We ran r²SCAN on calcium- and tin-codoped wurtzite AlN, with 25% and 25% of cation sites occupied, respectively (no applied stress, one SQS realization with cell contents Al24Ca12Sn12N48) and found that its longitudinal sound speed along c at open circuit is 7.51 km/s.